Crystal	Space group	Case	Functional	Result
alpha-cristobalite GeO2	P41212	+1% uniaxial strain along [110], other dimensions held	SevenNet-0 (machine-learned potential)	strain energy 0.162 meV/atom; σ (uniaxial, tension positive) 0.334 GPa
ordered HgS0.75Te0.25	I-42m, tetragonal	biaxial ε∥ = +1.2%, (001) plane	PET-MAD-S 1.6 (machine-learned potential)	strain energy 0.811 meV/atom; average in-plane normal stress (+ tensile, − compressive) 0.401 GPa
Br2CdHgI2	P-4m2, tetragonal	biaxial ε∥ = +3%, (001) plane	MACE-MPA-0+D3(BJ) (machine-learned potential)	strain energy 3.358 meV/atom; average in-plane normal stress (+ tensile, − compressive) 0.492 GPa
Na2PdC2	P-3m1	+2% biaxial strain in the (0001) plane	PET-OMat-S (machine-learned potential)	strain energy 2.917 meV/atom; average in-plane normal stress (+ tensile, − compressive) 1.183 GPa
Bi3SbTe6	Pm, monoclinic	biaxial ε∥ = -1.5%, (001) plane	GFN1-xTB (tight binding)	strain energy 2.602 meV/atom; average in-plane normal stress (+ tensile, − compressive) -0.933 GPa
F4KY	R-3m, rhombohedral	[11-20] axis strained by -3.6%, remaining dimensions unchanged	GGA-PBEsol	strain energy 8.501 meV/atom; σ (uniaxial, tension positive) -4.328 GPa
Co7Rh	C2/m, monoclinic	uniaxial strain ∥ [001]: -2%	PET-OMat-S (machine-learned potential)	strain energy 3.395 meV/atom; σ (uniaxial, tension positive) -4.684 GPa
NbO6Sr2Ti	P4/mmm, tetragonal	biaxial ε∥ = +1.5%, (001) plane	MACE-MPA-0 (machine-learned potential)	strain energy 6.025 meV/atom; average in-plane normal stress (+ tensile, − compressive) 4.808 GPa
Al4CoNi3	Im-3m, cubic	biaxial ε∥ = -1%, (001) plane	MEAM (force field)	strain energy -0.588 meV/atom; average in-plane normal stress (+ tensile, − compressive) 0.769 GPa
ordered LiCl0.75Br0.25	Cmmm, orthorhombic	uniaxial strain ∥ [100]: -1%	GGA-PBE	strain energy 0.426 meV/atom; σ (uniaxial, tension positive) -0.523 GPa
AlIrRuTi	P4mm, tetragonal	biaxial ε∥ = +1.2%, (110) plane	r²SCAN	strain energy 5.083 meV/atom; average in-plane normal stress (+ tensile, − compressive) 5.254 GPa
Ga2InO6Sc	R3, rhombohedral	(0001)-plane biaxial strain: -3%, cell clamped out of plane	GGA-PBEsol	strain energy 32.37 meV/atom; average in-plane normal stress (+ tensile, − compressive) -16.99 GPa
cubic CTi2	-	(110)-plane biaxial strain: +1.6%, cell clamped out of plane	GFN1-xTB (tight binding)	strain energy 10.41 meV/atom; average in-plane normal stress (+ tensile, − compressive) 6.863 GPa
Co4Al3Fe	P4/mmm	+2% biaxial strain in the (100) plane	EAM (force field)	strain energy 3.445 meV/atom; average in-plane normal stress (+ tensile, − compressive) 2.178 GPa
Ca2K3O6Sb	Fddd, orthorhombic	+1.12% shear, axes [001] and [010]	GGA-PBEsol	strain energy 0.239 meV/atom; shear stress 0.470 GPa
CNNbTa	P3m1, trigonal	[0001] axis strained by +2.4%, remaining dimensions unchanged	PET-OMat-S (machine-learned potential)	strain energy 13.63 meV/atom; σ (uniaxial, tension positive) 15.43 GPa